* ordered W0.25Mo0.75O3, isolated sheet: DFT-LDA (remark: doubtful) electron affinity 8.29 eV
* Hf2TeSeS2, isolated sheet, biaxial strain ε_∥ = +1%: rSCAN electron affinity 4.95 eV
* P, sheet, +0.8% biaxial strain in its plane: revPBE electron affinity 3.96 eV
* TiCl3, isolated sheet: r2SCAN meta-GGA electron affinity 5.11 eV
* SnS2, isolated sheet, +2% uniaxial strain along the shortest lattice vector: GGA-PBEsol electron affinity 5.37 eV
* Ga4TeSeS2, sheet: DFT-LDA (remark: doubtful) electron affinity 4.57 eV
* ZnTeO4, isolated sheet, in the unit cell of ZnWO4: HSE06@PBE electron affinity 5.75 eV
* CdSeMoO6, isolated sheet, biaxial strain ε_∥ = -1.5%: rSCAN electron affinity 5.18 eV